Calculated properties

Formula, Symmetry, Case, Theory, Remark, net magnetization [μB per atom]
FePt2Ni, P4/mmm, -2.25% uniaxial strain along [001], DFT-LDA, -, 1.14
TaAgNiCu, "I-4m2, No. 119", lattice fixed to that of TaRhNiCu, r2SCAN-L, -, 0.10
CrAl3, "I4/mmm, No. 139", -, AM05, not the ground state, 0.25
MnRh2Al3, "P4/mmm, No. 123", (001) in-plane biaxial strain of +0.75%, HISS, -, 0.54
HfIrPtNi, Pmmm, on the lattice of TiIrPtNi, DFT-LDA, -, 0.00
L10 platinum manganese, -, -, HSE12, -, 0.00
NiPd3Ag, C2/c, -, r2SCAN+rVV10, -, 0.32
manganese disilicide, "P6422, No. 181", lattice fixed to that of VSi2, HSE06 hybrid DFT, -, 0.84